DFT results

1. Ga3Pt4SiY2 (space group C222, No. 21), lead substitutional on gallium (4-fold site), sublattice concentration 1/9: HSE12s D(E) averaged from about 0.4 eV below to about 0.4 eV above E_F 0.335 states/eV per atom
2. Pd5TiZr2 (space group I4/mmm, No. 139): r2SCAN calculated energy band gap 0.00 eV
3. Cu2GeSe3TeZn (space group P1, No. 1): r2SCAN ΔE_f -0.38 eV atom⁻¹
4. AlCTi2 MAX phase (space group P63/mmc, No. 194), germanium substitutional on carbon, sublattice concentration 1/8: SOGGA (remark: doubtful: it includes the strain energy of another functional's geometry) substitution energy E_sub 3.89 eV
5. CuGa2Pd3 (space group Ibam, No. 72): PBEsol volume per atom 14.3 Å^3/atom
6. ordered InP0.125As0.75Sb0.125 (space group Fmm2, No. 42), neutral antisite antimony on the arsenic sublattice (site 2 of 2), 32-atom host supercell: SOGGA11-X calculated widest band gap in the vicinity of the Fermi level 1.992 eV, calculated energy gap between occupied and unoccupied states 1.992 eV
7. Au2BiMg (space group P4/mmm, No. 123), neutral bismuth-site vacancy, vs. pure elements, 32 atoms/cell: PET-MAD-S 1.6 (machine-learned potential) formation energy E_f 0.09 eV
8. Ga2S2Te (space group I41md, No. 109), selenium substitutional on sulfur, sublattice concentration 1/12: r2SCAN length of lattice vector a 7.157 Å, lattice constant c 10.28 Å, mean dopant-site bond length (CN = 3) 2.448 Å, relative change in volume per atom 0.940 %
9. Ag4O4STe (space group P213, No. 198), arsenic substitutional on sulfur, sublattice concentration 1/4: PBEsol substitution energy E_sub 1.82 eV
10. ordered Sn0.4Si0.2Ge0.4 (space group C2/m, No. 12), (110)-oriented surface, thickness t = 9.7 Å: PBEsol surface energy γ 0.62 J m⁻²
11. CoPdTiZr, film, in (110) orientation,, approximately 8 Å thick, indexed in the unit cell of the ordered structure: r2SCAN D(E) averaged from about 0.2 eV below to about 0.2 eV above E_F 0.834 states/eV per atom
12. AcAsAuH (space group P3m1, No. 156), magnesium substitutional on gold, sublattice concentration 1/8: HSE06 calculated energy gap between occupied and unoccupied states 0.000 eV
13. BaPd2Au (space group R-3m), (11-20) surface, 9.2 Å film: HSE06 D(E) averaged from about 0.2 eV below to about 0.2 eV above E_F 0.278 states/eV per atom
14. Co7Ge3NiSi (space group Pm, No. 6), gallium substitutional on germanium (site 3 of 3), sublattice concentration 1/6: PBEsol length of lattice vector a 4.910 Å, unit cell dimension b 3.749 Å, lattice constant c 7.116 Å, mean dopant-site bond length (CN = 10) 2.443 Å, relative change in volume per atom -0.007 %
15. AgGaTe2 (silver gallium telluride) (space group R3m, No. 160): MVS (remark: doubtful: the average over energy may be far from the value at the Fermi level itself, and can even change the other way) D(E) averaged from about 0.4 eV below to about 0.4 eV above E_F 0.146 states/eV per atom
16. CTi2V (space group P63/mmc, No. 194), (11-20)-oriented surface, thickness t = 7.3 Å: AM05 D(E) averaged from about 0.2 eV below to about 0.2 eV above E_F 0.837 states/eV per atom